DFT results

When Mn2N (orthorhombic, Pbcn) is measured, the ordered moment is 1.6 μB (for Mn, 120 K). With LDA+SOC, we obtain for trigonal dimanganese nitride (Mn₂N) in P-31m a density of states N(E) averaged over approximately E_F ± 0.2 eV of 0.987 states/eV per atom, a largest atomic spin magnetic moment of 1.847 μ_B and a highest atom-resolved orbital moment m_L in absolute value of 0.009 μ_B. With BLYP, we obtain for Au2Sn in Fm-3m a density of states N(E) averaged over approximately E_F ± 0.2 eV of 0.417 states/eV per atom, a mean Fermi velocity ⟨v_F⟩ of 10.13 10⁵ m/s, a C11 of 58.13 GPa, a C12 of 61.16 GPa and a C44 of -5.07 GPa.